DFT results

When a primary knock-on silicon atom in disilicon dinitride oxide (Si2N2O) (sinoite, lattice a > b > c, PKA coordinated by 3 N + 1 O, 200 atoms, T = 0 K, launched ≈3° off [-100], 15° off the direction to a bonded neighbour, its line missing the Si atom 3.1 Å ahead by 0.2 Å, E_PKA = 27.1 eV, one trajectory) is calculated with r2SCAN molecular dynamics, the minimum O–Si pair separation r_min attained in the simulation box is 1.17 angstrom and the minimum Si–Si distance reached in the cell is 2.40 angstrom.